Relaxed structures from a DFT study of Ba on Hf's site next to W on Hf's site in HfO2 (P21/c)

They can include metastable forms and reference structures, such as a clean host or a free molecule. Learned potentials proposed many of the starting structures, and made any amorphous part.

A periodic cell (BaHf46O96W), relaxed in HSE06:
144
Lattice="-4.2463 10.3485 -5.2284 4.2463 10.3485 5.2284 11.134 -5.1742 -5.2284" pbc="T T T"
Hf 7.792 7.613 -8.938
O 6.103 6.544 -8.123
O 6.461 3.692 -7.974
O 6.666 9.154 -7.747
O 8.461 1.735 -7.058
O 8.503 7.247 -7.06
O 3.408 6.887 -7.041
Hf 5.033 2.773 -6.773
Hf 5.166 7.935 -6.757
Hf -0.017 7.977 -6.744
Ba 7.54 5.19 -6.458
Hf 7.305 0.175 -6.325
Hf 2.21 5.389 -6.33
Hf 2.227 10.544 -6.299
Hf 7.357 10.574 -6.32
O 9.133 9.603 -6.079
O 9.06 -0.852 -6.023
O 3.905 4.305 -6.034
O 3.935 9.445 -6.018
O -1.194 9.465 -5.994
O 9.565 4.167 -5.73
O 10.911 -3.826 -5.399
O 5.74 1.245 -5.359
O 0.642 6.511 -5.353
O 10.948 1.425 -5.339
O 10.881 6.511 -5.314
O 0.643 11.672 -5.335
O 5.752 11.669 -5.339
O 10.9 11.692 -5.336
O 5.733 6.574 -5.196
O 6.071 3.669 -5.05
O 1.118 9.022 -5.082
O 6.291 9.042 -5.125
O 8.092 0.934 -4.466
O 2.935 6.034 -4.426
O -2.188 11.225 -4.391
O 2.971 11.222 -4.442
O 8.071 11.221 -4.415
O 8.422 5.962 -4.17
Hf 4.679 10.11 -4.159
Hf 9.783 10.112 -4.153
Hf 9.763 15.316 -4.166
Hf 9.781 -0.188 -4.124
Hf 4.676 4.96 -4.147
Hf -0.469 10.145 -4.123
W 9.852 4.861 -4.02
Hf 6.823 2.319 -3.711
Hf 12.093 2.384 -3.667
Hf 1.801 7.543 -3.71
Hf 6.87 7.545 -3.684
Hf 12.049 7.547 -3.722
Hf 1.771 12.712 -3.701
Hf 6.862 12.715 -3.7
Hf 11.955 12.703 -3.748
O 8.625 8.59 -3.45
O -1.559 13.832 -3.509
O 8.574 -1.639 -3.392
O 3.487 3.463 -3.395
O 8.674 3.516 -3.434
O 3.495 8.633 -3.403
O 3.489 13.792 -3.429
O 8.438 13.894 -3.4
O -1.743 8.716 -3.342
O 10.535 6.307 -2.785
O 5.317 1.244 -2.733
O 10.457 1.298 -2.725
O 0.215 6.402 -2.75
O 5.319 6.404 -2.675
O 10.438 11.504 -2.729
O 0.189 11.599 -2.714
O 5.299 11.564 -2.722
O 5.335 16.78 -2.74
O 5.793 -1.255 -2.482
O 0.693 3.918 -2.495
O 5.829 3.904 -2.488
O 10.826 3.928 -2.45
O 5.829 9.045 -2.528
O 10.922 9.015 -2.488
O 0.726 14.293 -2.516
O 5.762 14.259 -2.491
O 0.65 9.059 -2.446
O 2.533 1.715 -1.804
O 7.641 1.702 -1.838
O 12.761 1.775 -1.787
O 2.509 6.897 -1.814
O 7.629 6.883 -1.811
O 12.772 6.893 -1.822
O 2.505 12.045 -1.831
O 7.607 12.027 -1.823
O 2.527 17.231 -1.817
Hf -0.894 7.815 -1.65
Hf -0.875 13.194 -1.554
Hf -0.889 2.816 -1.53
Hf 4.237 2.812 -1.519
Hf 9.341 2.765 -1.465
Hf 4.227 7.967 -1.517
Hf 9.331 7.97 -1.524
Hf 4.221 13.129 -1.532
Hf 1.334 0.229 -1.087
Hf 1.364 5.38 -1.073
Hf 6.449 5.379 -1.076
Hf 11.595 5.407 -1.065
Hf 6.44 10.541 -1.09
Hf 1.344 15.741 -1.08
Hf 1.319 10.567 -1.046
O 3.082 4.338 -0.824
O 8.162 4.285 -0.805
O 13.284 4.3 -0.805
O 8.166 9.442 -0.806
O 3.048 9.467 -0.79
O 3.049 14.632 -0.804
O 9.992 6.501 -0.151
O 4.893 6.522 -0.096
O 4.909 11.675 -0.126
O 5.376 3.842 0.108
O 10.461 3.833 0.117
O 0.231 3.901 0.112
O 5.374 9.018 0.096
O 10.485 9.004 0.119
O 0.259 14.209 0.121
O 5.364 14.18 0.112
O 0.249 19.386 0.052
O 0.497 9.276 0.508
O 7.198 6.045 0.806
O 2.103 6.065 0.805
O 12.299 6.081 0.776
O 7.205 11.213 0.789
O 2.178 11.332 0.757
O 2.109 16.417 0.791
Hf 3.836 4.984 1.087
Hf 8.908 4.957 1.09
Hf 8.908 10.118 1.085
Hf 3.816 10.154 1.077
Hf 3.802 15.285 1.062
Hf 6.023 7.555 1.534
Hf 11.152 7.564 1.546
Hf 6.035 12.724 1.529
O 2.687 8.636 1.84
O 7.738 8.628 1.82
O 2.606 13.844 1.828
O 4.456 6.448 2.521
O 4.465 11.619 2.485
O 4.975 9.114 2.714
Hf 3.391 7.997 3.7

A periodic cell (BaHf46O96W, charge -1, net moment 1 μB), relaxed in HSE06:
144
Lattice="-4.2463 10.3485 -5.2284 4.2463 10.3485 5.2284 11.134 -5.1742 -5.2284" pbc="T T T"
Hf 7.791 7.547 -8.943
O 6.204 6.427 -7.976
O 6.704 3.916 -7.784
O 6.704 9.077 -7.718
O 8.544 6.875 -7.085
O 8.5 1.756 -6.979
O 3.396 6.866 -7.047
Hf 5.089 2.803 -6.767
Hf 0.013 8.01 -6.762
Hf 5.08 8.01 -6.762
Hf 7.23 5.445 -6.399
Hf 7.353 0.154 -6.328
Hf 2.176 5.392 -6.322
Hf 2.222 10.625 -6.318
Hf 7.358 10.554 -6.311
O 9.14 -0.89 -6.141
O 3.775 4.224 -6.012
O 8.997 4.313 -5.99
O 9.043 9.433 -6.003
O -1.187 9.484 -6.015
O 3.919 9.464 -6.009
O 5.681 1.234 -5.498
O 10.848 6.502 -5.366
O 5.768 6.6 -5.353
O 10.915 11.663 -5.366
O 10.908 -3.858 -5.344
O 10.891 1.36 -5.322
O 6.06 4.083 -5.337
O 0.613 6.519 -5.331
O 0.633 11.707 -5.291
O 5.83 11.679 -5.276
O 1.115 9.03 -5.108
O 6.246 9.074 -5.103
O 6.222 14.2 -5.013
O 8.08 0.529 -4.47
O 8.116 6.167 -4.525
W 9.725 5.126 -4.361
O 2.919 6.08 -4.439
O -2.162 11.225 -4.432
O 8.13 11.245 -4.441
O 2.908 11.182 -4.342
Hf 9.823 -0.26 -4.167
Hf 9.819 15.288 -4.162
Hf 4.598 4.989 -4.148
Hf -0.445 10.148 -4.139
Hf 4.644 10.147 -4.125
Hf 9.818 10.124 -4.144
Ba 7.131 2.565 -3.807
Hf 12.038 7.525 -3.693
Hf 1.752 7.566 -3.701
Hf 6.859 7.618 -3.703
Hf 1.76 12.733 -3.693
Hf 6.907 12.7 -3.663
Hf 12.032 12.721 -3.703
Hf 12.009 2.397 -3.645
O 8.68 -1.818 -3.455
O 3.459 3.461 -3.424
O -1.627 8.645 -3.383
O 3.477 8.639 -3.41
O 8.605 8.664 -3.391
O -1.639 13.832 -3.417
O 3.476 13.814 -3.403
O 8.614 13.81 -3.407
O 9.119 3.912 -3.24
O 10.472 6.319 -2.796
O 5.302 6.524 -2.77
O 10.49 11.59 -2.78
O 10.428 1.247 -2.714
O 0.178 6.445 -2.709
O 0.198 11.604 -2.708
O 5.304 11.609 -2.709
O 5.32 16.79 -2.737
O 5.224 1.195 -2.611
O 5.864 -1.269 -2.512
O 0.678 3.928 -2.512
O 10.93 9.031 -2.51
O 0.68 9.09 -2.474
O 5.797 9.113 -2.501
O 0.669 14.284 -2.497
O 5.773 14.268 -2.479
O 5.622 4.099 -2.436
O 11.236 3.692 -2.193
O 12.864 1.6 -1.855
O 7.643 6.852 -1.869
O 2.476 1.74 -1.803
O 2.507 6.887 -1.823
O 12.775 6.866 -1.827
O 7.632 12.029 -1.824
O 2.491 12.094 -1.779
O 2.532 17.256 -1.801
O 7.778 1.698 -1.561
Hf -0.863 2.772 -1.553
Hf -0.9 13.179 -1.56
Hf 4.236 2.8 -1.535
Hf -0.887 7.951 -1.527
Hf 4.227 7.966 -1.538
Hf 9.34 7.953 -1.522
Hf 4.23 13.151 -1.513
Hf 9.463 2.811 -1.369
Hf 1.346 0.209 -1.091
Hf 11.624 5.345 -1.089
Hf 1.337 5.39 -1.071
Hf 6.447 5.409 -1.077
Hf 6.467 10.549 -1.062
Hf 1.358 10.563 -1.095
Hf 1.352 15.747 -1.093
O 3.033 4.305 -0.788
O 8.165 4.3 -0.778
O 13.383 4.297 -0.79
O 8.134 9.4 -0.772
O 3.046 9.478 -0.814
O 3.058 14.671 -0.806
O 4.885 6.514 -0.126
O 10.023 6.473 -0.14
O 4.884 11.672 -0.11
O 0.275 3.823 0.096
O 5.362 3.855 0.139
O 5.352 9.015 0.113
O 10.481 8.966 0.088
O 0.248 14.167 0.105
O 5.333 14.187 0.124
O 0.284 19.342 0.102
O 0.177 9.099 0.164
O 12.337 6.008 0.799
O 2.073 6.068 0.789
O 7.207 6.084 0.805
O 2.06 11.202 0.786
O 7.208 11.22 0.802
O 2.07 16.38 0.828
Hf 3.79 4.984 1.073
Hf 8.899 4.968 1.107
Hf 3.793 10.125 1.085
Hf 8.976 10.179 1.095
Hf 3.79 15.302 1.095
Hf 11.157 7.528 1.509
Hf 6.048 7.577 1.537
Hf 6.02 12.716 1.52
O 2.633 8.621 1.804
O 7.751 8.675 1.838
O 2.631 13.759 1.768
O 4.488 6.439 2.483
O 4.444 11.584 2.486
O 4.939 9.094 2.722
Hf 3.379 7.952 3.685

A periodic cell (BaHf46O96W, charge -2, net moment 2 μB), relaxed in HSE06:
144
Lattice="-4.2463 10.3485 -5.2284 4.2463 10.3485 5.2284 11.134 -5.1742 -5.2284" pbc="T T T"
Hf 7.799 7.527 -8.922
O 6.206 6.401 -7.941
O 6.663 3.897 -7.798
O 6.685 9.055 -7.72
O 8.53 1.68 -7.058
O 8.543 6.872 -7.102
O 3.343 6.886 -7.045
Hf 5.123 2.819 -6.764
Hf -0.019 7.964 -6.761
Hf 5.087 7.964 -6.752
W 7.255 5.406 -6.381
Hf 7.352 0.224 -6.311
O 8.876 4.294 -6.309
Hf 2.2 5.378 -6.298
Hf 2.176 10.536 -6.308
Hf 7.353 10.552 -6.323
O -1.173 9.495 -6.069
O 9.058 -0.902 -6.025
O 3.885 4.259 -6.007
O 3.909 9.465 -6.022
O 9.058 9.456 -6.006
O 5.752 1.328 -5.352
O 5.514 6.481 -5.41
O 10.922 -3.847 -5.319
O 10.837 1.312 -5.323
O 0.626 6.506 -5.333
O 0.633 11.686 -5.345
O 5.763 11.654 -5.33
O 10.9 11.703 -5.343
O 6.267 3.862 -5.156
O 1.113 8.998 -5.13
O 6.223 9.027 -5.113
O 7.77 6.29 -4.733
O 8.015 0.758 -4.39
O 2.91 6.016 -4.396
O -2.153 11.214 -4.448
O 2.922 11.19 -4.4
O 8.085 11.241 -4.442
Hf 4.683 4.982 -4.17
Hf -0.448 10.132 -4.151
Hf 9.793 -0.234 -4.133
Hf 4.646 10.145 -4.141
Hf 9.813 10.152 -4.126
Hf 9.821 15.282 -4.146
Ba 9.666 5.119 -4.037
Hf 6.882 2.329 -3.678
Hf 11.986 2.405 -3.702
Hf 1.76 7.55 -3.692
Hf 6.854 7.631 -3.68
Hf 12.104 7.582 -3.686
Hf 1.762 12.718 -3.704
Hf 6.894 12.719 -3.693
Hf 12.037 12.728 -3.71
O -1.588 8.576 -3.496
O 8.615 -1.755 -3.422
O 8.624 3.114 -3.378
O 3.508 3.454 -3.415
O 3.495 8.613 -3.423
O 8.625 8.658 -3.381
O -1.637 13.825 -3.443
O 3.478 13.814 -3.423
O 8.583 13.834 -3.396
O 0.204 11.606 -2.76
O 5.284 1.229 -2.717
O 10.471 1.196 -2.703
O 0.195 6.443 -2.71
O 5.334 6.448 -2.717
O 5.318 11.618 -2.729
O 10.439 11.639 -2.736
O 5.294 16.763 -2.709
O 0.682 9.117 -2.553
O 5.798 -1.273 -2.514
O 0.71 3.938 -2.493
O 5.82 3.925 -2.52
O 10.675 6.653 -2.485
O 5.771 9.13 -2.48
O 10.944 9.168 -2.496
O 0.676 14.267 -2.503
O 5.788 14.264 -2.473
O 11.047 3.792 -2.313
O 7.723 6.813 -1.9
O 2.517 1.741 -1.797
O 12.819 1.652 -1.838
O 12.952 6.797 -1.823
O 2.504 6.909 -1.803
O 7.647 12.049 -1.814
O 2.534 12.058 -1.837
O 2.512 17.234 -1.817
O 7.564 1.686 -1.723
Hf 9.347 2.748 -1.512
Hf -0.849 2.802 -1.506
Hf 4.233 2.816 -1.532
Hf -0.922 8.032 -1.532
Hf 4.217 7.983 -1.517
Hf 9.399 7.988 -1.506
Hf -0.899 13.156 -1.543
Hf 4.221 13.15 -1.527
Hf 1.347 0.212 -1.093
Hf 1.31 5.419 -1.069
Hf 6.473 5.391 -1.103
Hf 11.628 5.388 -1.053
Hf 1.335 10.561 -1.089
Hf 6.455 10.581 -1.074
Hf 1.325 15.729 -1.076
O 3.052 4.328 -0.814
O 8.191 4.3 -0.828
O 13.332 4.264 -0.767
O 3.095 9.511 -0.813
O 8.146 9.465 -0.785
O 3.046 14.647 -0.795
O -0.031 11.866 -0.194
O 4.891 6.511 -0.122
O 10 6.487 -0.053
O 4.895 11.692 -0.11
O 0.361 8.93 -0.022
O 0.252 3.847 0.124
O 5.365 3.852 0.102
O 5.376 9.013 0.123
O 10.476 8.998 0.111
O 5.349 14.194 0.128
O 0.276 19.37 0.095
O 10.473 3.841 0.181
O 0.258 14.281 0.152
O 12.351 6.05 0.81
O 2.07 6.074 0.791
O 7.205 6.062 0.768
O 2.113 11.221 0.81
O 7.197 11.224 0.814
O 2.083 16.393 0.792
Hf 3.78 4.974 1.07
Hf 8.923 4.956 1.091
Hf 3.801 10.135 1.095
Hf 8.911 10.126 1.081
Hf 3.806 15.333 1.095
Hf 6.018 7.543 1.523
Hf 11.13 7.529 1.536
Hf 6.032 12.74 1.535
O 2.614 8.636 1.808
O 7.735 8.625 1.809
O 2.653 13.836 1.835
O 4.456 6.424 2.49
O 4.491 11.603 2.501
O 4.932 9.087 2.722
Hf 3.353 7.963 3.684

A periodic cell (BaHf46O96W), relaxed in DD-r2SCAN (22% exact exchange):
144
Lattice="-4.2408 10.328 -5.2028 4.2408 10.328 5.2028 11.0645 -5.164 -5.2028" pbc="T T T"
Hf 7.723 7.602 -8.895
O 6.038 6.533 -8.08
O 6.404 3.689 -7.94
O 6.611 9.144 -7.718
O 8.378 1.766 -6.997
O 3.353 6.894 -6.989
O 8.411 7.272 -6.996
Hf 5.119 7.917 -6.724
Hf -0.038 7.958 -6.711
Ba 7.493 5.18 -6.441
Hf 7.248 0.177 -6.295
Hf 2.177 5.375 -6.299
Hf 2.193 10.521 -6.267
Hf 7.299 10.549 -6.289
O 9.089 9.615 -6.072
O 9.013 -0.824 -6.016
O 3.881 4.317 -6.024
O 3.908 9.447 -6.005
O -1.195 9.467 -5.98
O 9.518 4.185 -5.716
O 10.833 -3.817 -5.367
O 5.687 1.246 -5.327
O 10.868 1.418 -5.305
O 0.614 6.5 -5.32
O 10.795 6.492 -5.273
O 5.699 11.649 -5.308
O 0.614 11.651 -5.301
O 10.824 11.672 -5.304
O 5.682 6.562 -5.173
O 1.101 9.001 -5.063
O 6.248 9.021 -5.106
O 6.031 3.662 -5.032
O 8.024 0.915 -4.426
O 2.891 6.002 -4.386
O 2.924 11.179 -4.4
O 7.999 11.175 -4.374
O -2.212 11.18 -4.342
Hf 9.722 -0.182 -4.106
Hf 4.641 4.953 -4.129
O 8.346 5.934 -4.13
Hf -0.479 10.127 -4.102
Hf 4.643 10.092 -4.138
Hf 9.723 10.099 -4.134
Hf 9.701 15.29 -4.147
W 9.793 4.857 -4
Hf 6.776 2.321 -3.692
Hf 1.777 7.531 -3.691
Hf 6.828 7.531 -3.673
Hf 11.975 7.538 -3.701
Hf 1.746 12.69 -3.681
Hf 6.81 12.692 -3.683
Hf 11.884 12.682 -3.728
Hf 12.02 2.379 -3.647
O 8.588 8.552 -3.455
O -1.544 13.77 -3.512
O 8.53 -1.651 -3.396
O 3.472 3.436 -3.395
O 8.631 3.493 -3.436
O 3.479 8.595 -3.404
O 3.472 13.744 -3.431
O 8.395 13.845 -3.407
O -1.731 8.68 -3.339
O 10.463 6.298 -2.763
O 5.274 1.242 -2.713
O 10.388 1.296 -2.706
O 0.198 6.386 -2.729
O 5.279 6.39 -2.662
O 5.253 11.539 -2.703
O 10.368 11.485 -2.711
O 0.167 11.572 -2.689
O 5.29 16.746 -2.72
O 5.759 -1.249 -2.475
O 0.687 3.912 -2.488
O 5.796 3.901 -2.48
O 5.797 9.031 -2.521
O 10.865 9.006 -2.482
O 5.729 14.233 -2.484
O 0.716 14.266 -2.506
O 10.769 3.926 -2.446
O 0.646 9.04 -2.439
O 2.497 1.733 -1.774
O 7.583 1.719 -1.811
O 12.673 1.797 -1.756
O 2.475 6.903 -1.784
O 7.571 6.892 -1.785
O 12.684 6.903 -1.793
O 2.468 12.043 -1.801
O 7.543 12.026 -1.795
O 2.491 17.219 -1.788
Hf -0.894 7.8 -1.633
Hf -0.891 2.808 -1.522
Hf 4.211 2.803 -1.51
Hf 9.289 2.758 -1.459
Hf 4.203 7.948 -1.51
Hf 9.282 7.953 -1.519
Hf 4.195 13.1 -1.523
Hf 9.23 13.092 -1.537
Hf -0.88 13.163 -1.541
Hf 1.32 0.226 -1.08
Hf 1.351 5.365 -1.069
Hf 6.411 5.367 -1.073
Hf 11.529 5.394 -1.057
Hf 6.401 10.517 -1.086
Hf 1.329 15.706 -1.075
Hf 1.305 10.54 -1.041
O 8.131 4.299 -0.819
O 13.231 4.317 -0.823
O 3.078 4.35 -0.837
O 8.135 9.445 -0.821
O 3.044 9.47 -0.806
O 3.043 14.625 -0.818
O 4.859 6.509 -0.091
O 9.932 6.493 -0.142
O 4.875 11.653 -0.12
O 0.251 19.343 0.048
O 5.354 3.831 0.104
O 10.413 3.825 0.11
O 0.233 3.887 0.105
O 5.351 8.997 0.092
O 10.438 8.987 0.112
O 5.342 14.149 0.106
O 0.26 14.174 0.114
O 0.502 9.241 0.492
O 2.074 6.024 0.824
O 7.147 6.012 0.821
O 12.223 6.049 0.791
O 7.154 11.17 0.805
O 2.152 11.289 0.773
O 2.083 16.362 0.809
Hf 3.818 4.973 1.084
Hf 8.866 4.952 1.085
Hf 3.799 10.136 1.073
Hf 8.866 10.102 1.081
Hf 3.788 15.258 1.058
Hf 5.992 7.542 1.526
Hf 11.096 7.554 1.538
Hf 6.006 12.702 1.522
O 2.693 8.593 1.811
O 7.717 8.589 1.793
O 2.611 13.795 1.801
O 4.433 6.431 2.514
O 4.44 11.595 2.478
O 4.96 9.099 2.697
Hf 3.383 7.978 3.683

A periodic cell (BaHf46O96W, charge -1, net moment 1 μB), relaxed in DD-r2SCAN (22% exact exchange):
144
Lattice="-4.2408 10.328 -5.2028 4.2408 10.328 5.2028 11.0645 -5.164 -5.2028" pbc="T T T"
Hf 7.722 7.536 -8.899
O 6.143 6.413 -7.93
O 6.653 3.912 -7.75
O 6.652 9.065 -7.686
O 3.34 6.877 -6.992
O 8.467 6.881 -7.031
O 8.418 1.776 -6.917
Hf 5.045 2.794 -6.734
Hf -0.008 7.991 -6.729
Hf 5.036 7.99 -6.729
Hf 7.173 5.431 -6.367
Hf 7.295 0.149 -6.299
Hf 2.141 5.379 -6.29
Hf 7.299 10.531 -6.28
Hf 2.187 10.599 -6.288
O 9.096 -0.853 -6.136
O 3.751 4.238 -6.004
O 8.945 4.32 -5.973
O 8.994 9.434 -5.991
O -1.187 9.485 -6.001
O 3.896 9.47 -6.001
O 5.629 1.231 -5.467
O 10.831 -3.846 -5.312
O 10.81 1.361 -5.288
O 6.017 4.069 -5.312
O 0.583 6.511 -5.298
O 10.774 6.495 -5.335
O 5.711 6.584 -5.321
O 10.838 11.643 -5.334
O 0.606 11.685 -5.263
O 5.778 11.657 -5.245
O 1.1 9.01 -5.089
O 6.203 9.05 -5.084
O 6.182 14.17 -4.993
O 8.044 6.133 -4.483
O 7.997 0.483 -4.421
O 2.871 6.043 -4.395
O -2.181 11.182 -4.391
O 8.061 11.202 -4.4
W 9.665 5.122 -4.336
O 2.86 11.133 -4.298
Hf 9.761 -0.255 -4.143
Hf 4.566 4.982 -4.127
Hf -0.455 10.131 -4.118
Hf 4.607 10.131 -4.105
Hf 9.758 10.107 -4.124
Hf 9.758 15.262 -4.141
Ba 7.104 2.556 -3.801
Hf 11.969 7.516 -3.677
Hf 1.73 7.554 -3.683
Hf 6.81 7.605 -3.684
Hf 1.74 12.711 -3.677
Hf 11.958 12.699 -3.683
Hf 11.936 2.396 -3.631
Hf 6.858 12.679 -3.642
O 8.648 -1.845 -3.46
O 3.447 3.433 -3.426
O -1.619 8.608 -3.381
O 3.464 8.598 -3.413
O 8.566 8.623 -3.394
O -1.628 13.784 -3.419
O 3.463 13.763 -3.405
O 8.576 13.76 -3.409
O 9.082 3.891 -3.23
O 10.404 6.311 -2.775
O 10.423 11.567 -2.76
O 10.352 1.249 -2.696
O 0.161 6.43 -2.689
O 5.26 6.507 -2.749
O 0.181 11.579 -2.691
O 5.26 11.584 -2.69
O 5.277 16.755 -2.717
O 5.186 1.19 -2.599
O 5.832 -1.264 -2.505
O 0.673 3.921 -2.503
O 10.874 9.019 -2.504
O 0.672 9.076 -2.467
O 5.764 9.098 -2.492
O 5.74 14.241 -2.47
O 0.664 14.259 -2.492
O 5.596 4.09 -2.431
O 11.182 3.694 -2.189
O 12.781 1.614 -1.829
O 2.445 1.755 -1.776
O 2.47 6.899 -1.792
O 7.586 6.856 -1.842
O 12.69 6.88 -1.796
O 7.573 12.025 -1.796
O 2.496 17.244 -1.771
O 2.454 12.096 -1.749
Hf -0.898 13.151 -1.553
O 7.711 1.723 -1.523
Hf -0.865 2.766 -1.543
Hf 4.214 2.792 -1.531
Hf -0.888 7.934 -1.517
Hf 4.201 7.948 -1.529
Hf 9.291 7.931 -1.517
Hf 4.203 13.122 -1.503
Hf 9.41 2.807 -1.36
Hf 1.332 0.207 -1.085
Hf 11.561 5.334 -1.081
Hf 1.323 5.376 -1.067
Hf 6.408 5.394 -1.072
Hf 1.346 10.54 -1.091
Hf 6.428 10.525 -1.056
Hf 1.338 15.713 -1.088
O 3.027 4.317 -0.804
O 8.135 4.313 -0.787
O 13.33 4.312 -0.804
O 8.101 9.397 -0.788
O 3.045 9.486 -0.831
O 3.055 14.666 -0.82
O 4.852 6.503 -0.12
O 9.965 6.46 -0.131
O 4.852 11.652 -0.102
O 0.275 3.813 0.092
O 5.339 3.845 0.132
O 10.431 8.941 0.077
O 5.329 8.995 0.108
O 0.253 14.139 0.099
O 5.312 14.158 0.12
O 0.286 19.301 0.098
O 0.186 9.08 0.157
O 2.046 6.033 0.804
O 7.156 6.05 0.822
O 12.261 5.974 0.817
O 2.036 11.159 0.802
O 7.159 11.177 0.816
O 2.044 16.326 0.846
Hf 3.774 4.977 1.067
Hf 8.859 4.962 1.104
Hf 3.778 10.109 1.081
Hf 8.935 10.16 1.088
Hf 3.775 15.277 1.092
Hf 11.104 7.518 1.502
Hf 6.019 7.564 1.529
Hf 5.992 12.694 1.514
O 2.638 13.711 1.741
O 2.639 8.583 1.775
O 7.729 8.638 1.812
O 4.464 6.425 2.476
O 4.421 11.561 2.481
O 4.926 9.08 2.705
Hf 3.372 7.934 3.668

A periodic cell (BaHf46O96W, charge -2, net moment 2 μB), relaxed in DD-r2SCAN (22% exact exchange):
144
Lattice="-4.2408 10.328 -5.2028 4.2408 10.328 5.2028 11.0645 -5.164 -5.2028" pbc="T T T"
Hf 7.736 7.516 -8.884
O 6.148 6.389 -7.902
O 6.614 3.89 -7.763
O 6.638 9.038 -7.689
O 8.474 6.876 -7.063
O 8.455 1.698 -7.003
O 3.292 6.895 -6.993
Hf 5.082 2.808 -6.73
Hf -0.034 7.946 -6.727
Hf 5.044 7.948 -6.721
W 7.205 5.398 -6.356
Hf 7.299 0.218 -6.28
O 8.837 4.307 -6.299
Hf 2.172 5.364 -6.269
Hf 2.147 10.515 -6.279
Hf 7.3 10.525 -6.292
O -1.166 9.498 -6.059
O 9.014 -0.878 -6.015
O 3.865 4.271 -5.997
O 3.889 9.473 -6.016
O 9.01 9.451 -5.993
O 5.466 6.477 -5.377
O 10.85 -3.838 -5.292
O 5.704 1.327 -5.32
O 10.765 1.311 -5.292
O 0.605 6.496 -5.303
O 5.715 11.634 -5.298
O 0.609 11.665 -5.314
O 10.828 11.68 -5.312
O 6.232 3.852 -5.133
O 1.102 8.979 -5.109
O 6.184 9.01 -5.095
O 7.714 6.282 -4.711
O 2.871 5.982 -4.357
O 2.88 11.145 -4.359
O -2.167 11.17 -4.412
O 8.022 11.199 -4.403
O 7.942 0.726 -4.346
Hf 9.735 -0.23 -4.112
Hf 4.65 4.974 -4.147
Hf -0.456 10.114 -4.129
Hf 4.613 10.13 -4.12
Hf 9.757 10.133 -4.106
Hf 9.765 15.254 -4.127
Ba 9.591 5.107 -4.002
Hf 6.838 2.328 -3.664
Hf 11.917 2.403 -3.684
Hf 1.741 7.538 -3.676
Hf 6.807 7.622 -3.665
Hf 12.032 7.569 -3.67
Hf 1.743 12.695 -3.687
Hf 6.85 12.696 -3.675
Hf 11.97 12.704 -3.692
O -1.574 8.537 -3.498
O 8.581 -1.775 -3.427
O 8.6 3.062 -3.388
O 3.499 3.425 -3.419
O 3.485 8.575 -3.427
O 8.585 8.626 -3.379
O -1.62 13.779 -3.448
O 3.469 13.764 -3.429
O 8.548 13.785 -3.397
O 5.247 1.225 -2.7
O 10.411 1.186 -2.681
O 0.182 6.428 -2.692
O 5.296 6.434 -2.7
O 0.192 11.581 -2.741
O 5.279 11.593 -2.711
O 10.377 11.611 -2.717
O 5.257 16.727 -2.693
O 5.77 -1.267 -2.507
O 0.71 3.933 -2.488
O 5.794 3.92 -2.515
O 10.615 6.638 -2.47
O 0.679 9.1 -2.542
O 5.741 9.116 -2.472
O 10.895 9.148 -2.49
O 0.675 14.24 -2.497
O 5.761 14.237 -2.468
O 10.997 3.782 -2.305
O 7.67 6.815 -1.88
O 12.745 1.662 -1.813
O 2.487 1.759 -1.77
O 12.873 6.803 -1.794
O 2.475 6.916 -1.779
O 7.593 12.044 -1.788
O 2.504 12.055 -1.811
O 2.483 17.222 -1.79
O 7.502 1.718 -1.689
Hf 9.301 2.736 -1.504
Hf -0.843 2.795 -1.501
Hf 4.213 2.807 -1.524
Hf -0.917 8.013 -1.521
Hf 4.194 7.965 -1.51
Hf 9.35 7.97 -1.499
Hf -0.894 13.125 -1.536
Hf 4.2 13.121 -1.52
Hf 1.339 0.209 -1.09
Hf 1.302 5.405 -1.065
Hf 6.438 5.377 -1.099
Hf 1.323 10.538 -1.081
Hf 6.419 10.557 -1.068
Hf 1.317 15.695 -1.073
Hf 11.569 5.373 -1.048
O 8.169 4.314 -0.851
O 3.053 4.34 -0.831
O 13.281 4.273 -0.781
O 3.092 9.512 -0.828
O 8.118 9.465 -0.797
O 3.047 14.641 -0.812
O -0.039 11.842 -0.186
O 4.865 6.502 -0.117
O 4.866 11.672 -0.105
O 9.946 6.477 -0.05
O 0.365 8.912 -0.021
O 0.26 3.839 0.117
O 5.348 3.843 0.095
O 5.357 8.993 0.117
O 10.432 8.977 0.104
O 0.265 14.249 0.144
O 5.332 14.163 0.12
O 0.284 19.328 0.09
O 10.43 3.831 0.174
O 2.054 6.044 0.801
O 7.161 6.029 0.78
O 12.279 6.015 0.824
O 2.091 11.178 0.823
O 7.151 11.18 0.829
O 2.062 16.338 0.807
Hf 8.887 4.948 1.084
Hf 3.77 4.968 1.064
Hf 3.788 10.118 1.09
Hf 8.875 10.109 1.077
Hf 3.794 15.305 1.09
Hf 5.995 7.532 1.515
Hf 11.08 7.517 1.526
Hf 6.007 12.718 1.526
O 2.623 8.598 1.782
O 7.72 8.587 1.782
O 2.665 13.785 1.805
O 4.44 6.408 2.482
O 4.473 11.578 2.492
O 4.924 9.07 2.703
Hf 3.352 7.944 3.666
